amorphous indium gallium zinc oxide with an atomic ratio of In:Ga:Zn = 5:1:3, O atom (neighbours Ga at 1.87 Å (which has 5 O), In at 2.06 Å (5 O), In at 2.12 Å (5 O); 2.68 Å from the defect) at an O vacancy holding two H (charge 0; as two H on metals; the missing O was bonded to 3 In and 1 Zn; nearest metals In at 1.9 Å, In at 2.5 Å, In at 2.5 Å, Zn at 2.6 Å and In at 3.6 Å) by r2SCAN ΔSCF (remark: not checked against measurements; a learned potential made the glass) => oxygen 1s core-level binding energy minus its mean value in the film without defects -0.93 eV
freestanding (011)-oriented monoclinic HfO2 (P21/c) thin film with a thickness of 12 cation layers, bare by r2SCAN+rVV10 (remark: not checked against measurements) => surface stress component parallel to the 5.09 Å lattice vector (positive = tensile) -1.64 N/m, surface stress perpendicular to the 5.09 Å cell edge (tensile positive) 2.11 N/m, shear surface stress abs(f_12) (axis 1 along the 5.09 Å lattice vector) 0.29 N/m
aqueous conversion of [Co(C2H4NO2)2(H2O)2] (octahedral, quartet, ligand bound by 2 amine N and 2 carboxyl O) to [Co(C2H4NO2)2(H2O)] (trigonal bipyramidal, quartet, ligand bound by 2 amine N and 2 carboxyl O), balanced by liquid water; ligand, in any protonation state: glycinate by PBE0-D3(BJ)/SMD//B3LYP-D4 with no outer waters (remark: not checked against measurements) => standard Gibbs energy change (ΔG°, 25 °C) 1.1 kJ mol⁻¹
binding of C4H4O5²⁻ to [Zn(H2O)6]²⁺ yielding [Zn(C4H4O5)(H2O)5] + H2O in aqueous solution, ligand, in any protonation state: L-malate by r2SCAN-D4/SMD//B3LYP-D4 with no outer waters (remark: the same calculation in ωB97M-V/SMD missed its lab check; the method's mean absolute error on like measurements is 8.8 log units) => log10 of the stability constant at 25 °C 12.3